Computed values

Ti8Co15Si8 in F-43m | r2SCAN meta-GGA | net spin moment 0.42 μB per atom